We ran ωB97X-D3(BJ) on the transition state of the gas-phase protolysis TaH3Cp2 + HCl → TaH3CpCl + CpH (singlet path) and found that its forming H–C bond length is 1.14 Å and its Mayer bond order of the developing hydrogen–carbon bond is 0.78.
When the product complex of the gas-phase protolysis TaCp(CO)4 + HCl → TaCl(CO)4 + CpH (singlet) is calculated with ωB97X-D3(BJ), the r(H–C) for the bond made in the reaction is 1.10 Å and the Mayer bond order (MBO) of the H–C bond created during the reaction is 0.96.
We ran ωB97X-D3(BJ) on the product complex of the gas-phase protolysis ScCp2Cl + HCl → ScCpCl2 + CpH (singlet) and found that its r(H–C) for the bond made in the reaction is 1.10 Å and its Mayer bond order (MBO) of the H–C bond created during the reaction is 0.90.